DFT results

- ReGa3 (P42/mnm): r2SCAN unscreened free-carrier plasma energy ħω_p 1.97 eV, lowest bulk plasmon energy 0.87 eV, transparency window width above the plasmon energy 0.00 eV, solar absorptivity of the opaque material 60 %, visible light transmission (VLT) through a 10 nm film 37 %, width of the hyperbolic frequency range 0.00 eV
- AuSnF (C2): r2SCAN unscreened free-carrier plasma energy ħω_p 3.88 eV, minimum Drude plasma frequency over polarization directions 2.75 eV, solar absorptivity of the opaque material 49 %, visible light transmission (VLT) through a 10 nm film 31 %, width of the hyperbolic frequency range 0.00 eV, absorptive part ε_2 of the interband dielectric function averaged from 800 to 2500 nm 16
- TaNbCrMn (P4mm): r2SCAN unscreened free-carrier plasma energy ħω_p 5.61 eV, minimum Drude plasma frequency over polarization directions 5.41 eV, lowest bulk plasmon energy 11.14 eV, solar absorptivity of the opaque material 41 %, visible light transmission (VLT) through a 10 nm film 13 %, width of the hyperbolic frequency range 0.00 eV
- CaAu2In (P63/mmc): r2SCAN unscreened free-carrier plasma energy ħω_p 5.60 eV, minimum Drude plasma frequency over polarization directions 4.32 eV, lowest bulk plasmon energy 11.08 eV, localized surface plasmon resonance quality factor −ε_1/ε_2 at 633 nm 1.4, solar absorptivity of the opaque material 27 %, visible light transmission (VLT) through a 10 nm film 45 %
- Li4NbO4 (I4/m): r2SCAN unscreened free-carrier plasma energy ħω_p 3.18 eV, minimum Drude plasma frequency over polarization directions 0.08 eV, lowest bulk plasmon energy 3.40 eV, onset of interband transitions 8.40 eV, transparency window width above the plasmon energy 5.00 eV, solar absorptivity of the opaque material 61 %
- BaRhAg2In4 (R-3m): r2SCAN unscreened free-carrier plasma energy ħω_p 4.69 eV, minimum Drude plasma frequency over polarization directions 1.58 eV, lowest bulk plasmon energy 10.56 eV, localized surface plasmon resonance quality factor −ε_1/ε_2 at 633 nm 0.25, solar absorptivity of the opaque material 41 %, visible light transmission (VLT) through a 10 nm film 36 %
- CaMgAuAl (C2/m): r2SCAN unscreened free-carrier plasma energy ħω_p 4.22 eV, minimum Drude plasma frequency over polarization directions 3.65 eV, lowest bulk plasmon energy 11.93 eV, localized surface plasmon resonance quality factor −ε_1/ε_2 at 633 nm 0.34, solar absorptivity of the opaque material 35 %, visible light transmission (VLT) through a 10 nm film 27 %
- Sc3NiGa3 (C2/m): r2SCAN unscreened free-carrier plasma energy ħω_p 2.82 eV, minimum Drude plasma frequency over polarization directions 1.78 eV, lowest bulk plasmon energy 14.26 eV, localized surface plasmon resonance quality factor −ε_1/ε_2 at 633 nm 0.04, solar absorptivity of the opaque material 44 %, visible light transmission (VLT) through a 10 nm film 31 %
- CaZn2Al4 (Cmmm): r2SCAN unscreened free-carrier plasma energy ħω_p 6.38 eV, minimum Drude plasma frequency over polarization directions 4.55 eV, lowest bulk plasmon energy 13.77 eV, localized surface plasmon resonance quality factor −ε_1/ε_2 at 633 nm 0.45, solar absorptivity of the opaque material 27 %, visible light transmission (VLT) through a 10 nm film 12 %
- Ti2WZn (P4/mmm): r2SCAN unscreened free-carrier plasma energy ħω_p 4.54 eV, minimum Drude plasma frequency over polarization directions 3.90 eV, lowest bulk plasmon energy 6.27 eV, solar absorptivity of the opaque material 40 %, visible light transmission (VLT) through a 10 nm film 15 %, width of the hyperbolic frequency range 0.00 eV
- MgZrSn (Pnma): r2SCAN unscreened free-carrier plasma energy ħω_p 2.37 eV, minimum Drude plasma frequency over polarization directions 2.07 eV, lowest bulk plasmon energy 14.52 eV, solar absorptivity of the opaque material 48 %, visible light transmission (VLT) through a 10 nm film 25 %, width of the hyperbolic frequency range 0.00 eV
- BaIrCuAl5 (Imm2): r2SCAN unscreened free-carrier plasma energy ħω_p 4.36 eV, minimum Drude plasma frequency over polarization directions 3.47 eV, lowest bulk plasmon energy 12.90 eV, localized surface plasmon resonance quality factor −ε_1/ε_2 at 633 nm 0.35, solar absorptivity of the opaque material 40 %, visible light transmission (VLT) through a 10 nm film 28 %
- La3Pd2Sn4 (C2/m): r2SCAN unscreened free-carrier plasma energy ħω_p 2.47 eV, minimum Drude plasma frequency over polarization directions 2.16 eV, lowest bulk plasmon energy 12.21 eV, solar absorptivity of the opaque material 51 %, visible light transmission (VLT) through a 10 nm film 32 %, width of the hyperbolic frequency range 0.00 eV
- YbU(BO3)2 (R-3): r²SCAN+U unscreened free-carrier plasma energy ħω_p 0.46 eV, lowest bulk plasmon energy 0.33 eV, onset of interband transitions 3.86 eV, transparency window width above the plasmon energy 3.54 eV, solar absorptivity of the opaque material 90 %, visible light transmission (VLT) through a 10 nm film 97 %
- Tb3Cu4Ge4 (Immm): r2SCAN unscreened free-carrier plasma energy ħω_p 3.20 eV, minimum Drude plasma frequency over polarization directions 2.54 eV, lowest bulk plasmon energy 15.79 eV, solar absorptivity of the opaque material 51 %, visible light transmission (VLT) through a 10 nm film 28 %, width of the hyperbolic frequency range 0.00 eV
- Zr4PdN2 (Cmcm): r2SCAN unscreened free-carrier plasma energy ħω_p 3.31 eV, minimum Drude plasma frequency over polarization directions 2.25 eV, lowest bulk plasmon energy 15.11 eV, solar absorptivity of the opaque material 45 %, visible light transmission (VLT) through a 10 nm film 30 %, width of the hyperbolic frequency range 0.00 eV